DFT results

1. amorphous SiO2 with a surface OH density of 4.1 nm⁻², band of the scissor of CH2 bonded to C and N (mixed with the antisymmetric deformation of CH3 bonded to C; one mode per cell) at the reacting site after the step O-H* + SiMe3(NEt2) → O-SiMe2(NEt2)* + CH4, slab model with a cell area of 1.5 nm²: r²SCAN+rVV10 (remark: one small patch, and a learned potential made the glass; the product may have lower forms) participation of the named motion in the band 61 %
2. (-111) facet of monoclinic HfO2 hydroxylated to 2.3 terminal and 2.3 bridging OH sites per nm², band of the Hf-N stretch of NH bonded to C and Hf (mixed with the skeletal bend at C bonded to two C and N; skeletal bend at Hf bonded to N and six O; the lower in wavenumber of 2 such; one mode per cell) at the reacting site after the step OH* + aniline → NHPh* + H2O, slab model with a cell area of 1.3 nm²: r²SCAN+rVV10 (remark: the product may have lower forms; less sure, as it couples to atoms that were held) participation of the named motion in the band 28 %
3. bare Ir(111), band of the rock of CH3 bonded to C (mixed with the twist of CH2 bonded to C and Ir; the higher in wavenumber of 2 such; one mode per cell) at the reacting site before the step Et* + H* → C2H6 (earlier: C2H6 dissociates at a bond to H), 1.0 nm² cell: r²SCAN+rVV10 participation of the named motion in the band 44 %
4. β-Si3N4(0001) with 6.0 NH2/nm² and 6.0 NH/nm², band of the wag of NH2 bonded to N (one mode per cell) at the reacting site after the step N-MoF5* + N2H4 → N-MoF4(NHNH2)* + HF (earlier: MoF6 binds at N-H and loses F as HF; one surface proton had also moved), slab model with a cell area of 1.5 nm²: r²SCAN+rVV10 (remark: the product may have lower forms) participation of the named motion in the band 62 %